Simulation summary

Formula, Symmetry, Functional, Effective mass of electrons [mₑ]
Ba2Ag2CoO2Se2, I4/mmm, r²SCAN, 0.63
KTlGeSe3, No. 12, r2SCAN+rVV10, 1.00
C18H20Ag2N8, No. 2, r2SCAN+rVV10, 4.20
Na2NiVS4, No. 2, r²SCAN, 16.00
Ba8FeNb6O24, No. 12, r2SCAN+U, 2.00
LiYSeS, No. 160, r²SCAN, 0.49
MgSb2Te4, No. 166, r2SCAN+rVV10, 0.22
Al2GeO4(OH)2, C2/c, r²SCAN, 0.46
Na6O(SeO4)2, No. 225, r²SCAN, 0.52
RbLiMoCl6, No. 5, r2SCAN+U+rVV10, 29.00
Li2SrPbBr6, No. 146, r2SCAN+rVV10, 0.93
Ac2PbAt2, No. 166, r2SCAN+rVV10, 0.42
K2YPuTe4, No. 10, r2SCAN+rVV10, 22.00
C4H8AgNO2S, P212121, r2SCAN+rVV10, 5.30
C44H28LiN4, No. 2, r2SCAN+rVV10, 16.00
NpO(PO4), No. 62, r²SCAN, 5.20
Ba2NiN2, No. 139, r²SCAN, 0.52
TlIn4Cl5, No. 87, r2SCAN+rVV10, 0.32
Na2Ca2IrO6, C2/m, r²SCAN, 9.20
C10H8N2OS2, No. 2, r2SCAN+rVV10, 4.40
C24H19NO5S, No. 1, r2SCAN+rVV10, 5.20
BiSbTe3, No. 160, HSE06+SOC, 0.15
TlAc(SeO3)2, No. 148, r²SCAN, 1.10
Ba6Mn5O15, R32, r2SCAN+U, 3.20